Computed values

When W2Ir9Pt [P4/mmm] is calculated with r²SCAN, the volume-normalised absorption cross-section of a small spherical particle in water over 400–700 nm is 7.4 μm²/μm³ and the volume-normalised absorption cross-section of a small spherical particle in water over 700–1350 nm is 2.5 μm²/μm³.

We ran r²SCAN on ZnCu4Sc5 [P4/mmm, No. 123] and found that its unscreened Drude plasma energy is 4.97 eV, its minimum Drude plasma frequency over polarization directions is 4.63 eV, its lowest-energy plasmon is 13.05 eV, its LSPR quality factor −ε′/ε″ (λ = 633 nm) is 0.19, its solar absorptance αs (opaque) is 42 % and its fraction of daylight transmitted by a 10-nm-thick film is 48 %.